Q: What does RPBE//r2SCAN+rVV10 give for the etch step (*O)2SiF(OH) + HF(g) + NH3(g) → (*O)SiF2(OH) + *OH + NH3(g) (HF breaking the Si-O back bond, with NH3 as the proton's relay) on amorphous SiO2 with 4.1 OH per nm² (at a site where one Si atom starts bonded to F at 1.59, O at 1.59, O at 1.61, O at 1.63 Å, 1.45 nm² cell) (remark: r2SCAN+rVV10 missed its lab check on barriers; a better way to the gas may need less; one patch of a glass that a learned potential made; one site of one small amorphous model; the reference surface relaxed to a lower form; the surface is metastable, as it has a lower form)?
A: The overall energy barrier, desorption included (largest energy rise from any state to any later state) is 0.76 eV.

Q: What does r2SCAN+rVV10 on rescaled rev-vdW-DF2 geometries give for outward diffusion of H at the stepped Ru(10-15) surface (1.0 H atoms/nm², from its most stable site up to 2.15 Å deep to that on the surface)?
A: The overall activation barrier Ea (not ZPE-corrected) is 0.26 eV.

Task: estimate the HSE06-D3(BJ)//r2SCAN+rVV10 with a CCSD(T) cluster correction result for the etch step (*Si)SiH3 + H(g) → *Si• + SiH4(g) (H• breaking the last Si-Si back bond) on Si(111), with one H on each top Si atom (1.15 nm² cell) (remark: this method missed its lab check on barriers; no saddle was found; semilocal DFT tends to lower or remove radicals' barriers).
Answer: overall activation energy (maximum energy rise from any state to any later state, desorption included) 0.21 eV

Q: What does rev-vdW-DF2 give for hydrogen diffusion from below toward the Rh(111) surface (1.8 H/nm², subsurface (≤ 2.15 Å deep) → surface, most stable site of each)?
A: The overall activation barrier Ea (not ZPE-corrected) is 0.03 eV, the zero-point energy correction to the barrier is 0.02 eV and the pre-exponential factor k0 of the rate coefficient at 300 °C is 8.2e+12 s⁻¹.